Task: estimate the HSE06 result for HfAuZn$_2$ [Fm$\bar{3}$m].
Answer: density of states within about 0.2 eV of the Fermi energy 0.440 states/eV per atom and mean carrier speed at the Fermi energy 5.478 10⁵ m/s

Task: estimate the r²SCAN result for PdNiSi [P42/mmc].
Answer: E$_{form}$ -0.4 eV per atom

Q: What does PBEsol give for orthorhombic Cu$_3$Ge (uniaxially strained by -1% along [001])?
A: The average volume per atom is 12 Å³/atom.

Task: estimate the r²SCAN result for Ti$_4$GaC$_2$P [P$\bar{6}$m2].
Answer: E$_{form}$ -1.0 eV per atom

Q: What does HSE06+D3(BJ) give for VTaCSe$_2$ [P3m1]?
A: The lowest zone-center optical phonon frequency (negative if imaginary) is 117.6 1/cm.

Task: estimate the r²SCAN+SOC result for NbVAl [Imma].
Answer: average volume per atom 16 Å³/atom

Task: estimate the OFR2 result for Hg$_2$AlBiO$_6$ [R3].
Answer: density of states within about 0.2 eV of the Fermi energy 0.410 states/eV per atom

Task: estimate the PET-OMAD-S (machine-learned potential) result for Cd4ZnS5 [I-4m2].
Answer: E$_{form}$ -0.7 eV per atom